r2SCAN+rVV10 predicts that the (10-10) surface of hexagonal (P-3m1) La2O3 (Δμ_H2O = -1.5 eV (vs. the gas-phase H2O molecule, 0 K), most stable termination identified) (remark: this method missed its lab check) has a γ_surf of 1.09 J m-2.